DFT results

* Cs2NaMnF6(001) slab in C2/m, terminated by half a layer of Na, with Cs beneath, from the bulk band edges: r2SCAN+U conduction band minimum below the vacuum level 2.75 eV